Simulation summary

I_i migration in platinum (Pt) (Fm-3m) (on the way I takes a site of Pt and pushes that atom out, under 1 bar of I2, as if the solution stayed dilute and no compound formed) was studied in PBEsol + harmonic transition-state theory on rescaled r²SCAN geometries and vibrations (remark: not checked against measurements; run without spin, though r2SCAN would give the crystal moments; the small cell strains the interstitial, raising its energy; the small cell strains the saddle, raising its energy; one saddle of the network is mostly a move of host atoms, with an assumed prefactor), where its log10 permeability in atoms/(m·s) at 100 °C equals -93.5, its log10 permeability in atoms/(m·s) at 400 °C equals -43.6 and its log10 permeability in atoms/(m·s) at 800 °C equals -20.5.
Within r²SCAN+rVV10, initially bare GaN(10-10), after replacing 2 N by 3 O at 4.1 places per nm² (0.99 nm² cell) is found to have an energy of the highest occupied electronic state in the slab's upper half, with the vacuum level at zero of -6.96 eV and a conduction band edge of the slab's upper half on the absolute (vacuum) scale of -5.10 eV.
The band of the Hf-Cl stretch of Cl bonded to Hf (the higher in wavenumber of 2 such; one mode per cell) at the reacting site after the step HfCl4 → HfCl3* + Cl* on InAs(110), clean surface (1.6 nm² cell) was studied in GGA-PBEsol (remark: the product may have lower forms), where its average length of the stretching bonds equals 2.282 Å.
amorphous indium gallium oxide (1:5 In:Ga) with one O replaced by F (at an O site originally bonded to Ga at 1.84 Å, Ga at 1.87 Å, In at 2.09 Å) was studied in HSE06 (relaxed in HSE06) (remark: a learned potential made the glass; not checked against measurements; one site in one model; includes a lasting rearrangement of the glass), where its Fermi level, counted upwards from the conduction band minimum, at which the ion takes two electrons and parts into a neutral O vacancy and a distant ion (charge +1) equals 0.55 eV.
Within HSE06 ΔSCF on r²SCAN geometries, Ag_Zn-V_Zn in sphalerite (zinc(II) sulfide) (charge -1, atom: Zn with 3 S at 2.25 to 2.28 Å, 4.2 Å from the defect) (remark: such values missed their lab check, which had only other elements) is found to have a Zn 2p core-level shift (CLS) referenced to the ideal bulk crystal of 0.48 eV.
Within RPBE-D3(0) on r²SCAN+rVV10 geometries, a single N atom with free-standing graphene containing one Stone-Wales defect (remark: barely checked against measurements) is found to have an adsorption energy E_ads at the most favourable site (referenced to the free atom, positive means bound) of 3.33 eV.
Within r²SCAN, Si-for-Ti substitution at the Σ = 5 (310)[001] symmetric tilt GB in rock-salt-structured TiN (substituting for Ti 3.3 Å from the boundary plane, one solute atom per 0.57 nm²) (remark: not checked against measurements) is found to have a bulk-to-segregation-site energy difference for the solute, substitutional in bulk TiN as reference (negative = exothermic segregation) of 0.44 eV.
F⁻ attack on a GaCl2(H2O)-NHGa(OH)2(H2O) cluster representing GaN with Ga–N bond rupture in aqueous medium (3 further explicit waters, etchant at 1 mol/L, a path on which the metal first binds the new group) was studied in LC-ωPBE-D3(BJ)/SMD//B3LYP-D4 (remark: this method missed its lab check; the change with temperature is unreliable; the metal has fewer neighbors than in many solids, so may react far more easily than its film; the metal may hold too few waters; ωB97M-V's barriers on metals are below measured ones; forms with a further bridge, which can be much lower, were left out), where its log₁₀(k_TST/s⁻¹) per bond (80 °C, [etchant] = 1 M) equals 2.1.
Within RPBE on r²SCAN geometries, the recoil ejection of H3O from the surface of amorphous HfO2 slab, bare before 10.0 HBr per nm² were added (kick along the outward normal to the group H3O as a whole, which has no covalent bonds to the surface and whose O lies 1.36 Å below the highest atom, 1.19 nm² cell at 0 K) (remark: not checked against measurements; it's an ion on the surface but leaves neutral, so this includes moving an electron; a learned potential made the glass) is found to have an energy to remove a neutral H3O fragment to infinity without any relaxation of 4.71 eV.
Within DD-PBE0 on HSE06 geometries, C on B's site next to Si on B's site in BN (F-43m) (charge +1, spin 1/2, about Cs symmetry, nucleus: B with 4 N at 1.55 to 1.61 Å, 2.58 Å from the atom with the most spin, mean of 2 alike) (remark: this charge is never the stable one) is found to have a ¹¹B isotropic HFCC of 4.26 MHz, a ¹¹B anisotropic hyperfine constant b (A∥ = a + 2b) of 1.22 MHz, a ¹¹B quadrupolar coupling constant CQ of 0.54 MHz and an atomic spin population (Voronoi partitioning) of 0.009 electrons.
Within rev-vdW-DF2, the band of the umbrella of CH3 bonded to O (one mode per cell) at the reacting site after the step O-H* + SiMe3(OMe) → O-SiMe2(OMe)* + CH4 on SiO2(101) (α-cristobalite, 4.9 single silanols/nm²) (1.6 nm² cell) (remark: such values missed their lab check in r2SCAN+rVV10; the product may have lower forms) is found to have an ω_harm of 1430 cm-1.
Within PBEsol ΔSCF on r²SCAN+rVV10 geometries, an O atom (bonded to C; one of 3 alike) of intact adsorbed Co(CO)3(NO) on clean Rh(111) surface (coverage 1.01 per nm²) (remark: not checked against measurements; at best metastable, as a reacted form is lower) is found to have a ΔBE(O 1s) vs. O bonded to C in Co(CO)3(NO)(g) (adsorbate-free surface work function Φ added) of -3.47 eV.
Randomly distributed substitutional Cr on W sites in tungsten (W) (Im-3m) (25.0 per 100 lattice sites) was studied in GGA-PBEsol, where its typical dNN(Cr–Cr) equals 2.61 Å, its typical separation of Cr from its nearest W neighbour equals 2.59 Å and its typical dNN(W–W) equals 2.64 Å.
Within r²SCAN+rVV10, polar orthorhombic (Pca21) ZrO2 with Ge on 3.12% of the cation sites and Sn on 3.12% of the cation sites (stress-free, one quasi-random Zr30GeSnO64 cell, uniform polarization reversal with the polar and spacer layers swapping roles) (remark: not checked against measurements) is found to have an end-point energy difference of the switching path (final minus initial) at fixed dopant arrangement of 0.9 meV per formula unit and a spontaneous polarisation along c, taken as half the switched charge of 47.4 μC/cm².
the gas-phase dissociative ionization e⁻ + NiCl2(tmeda) → NiCl(tmeda) + Cl⁺ + 2 e⁻ (tmeda: tetramethylethylenediamine) was studied in PBE0-D3(BJ)//ωB97X-D3(BJ) (remark: not checked against measurements; the double hybrid and the other functionals disagree), where its minimum energy thermochemically required for the reaction at 0 K equals 16.67 eV.
Within PBE0-D3(BJ)/SMD//B3LYP-D4 with no outer waters, aqueous [Ge(HPO4)(OH)3]⁻ + H3PO4 ⇌ [Ge(H2PO4)2(OH)3]⁻ (ligand, in any protonation state: phosphate) (remark: not checked against measurements, and ωB97M-V/SMD's mean absolute error on binding constants is 9.3 log units) is found to have a log Keq at 25 °C of 2.9.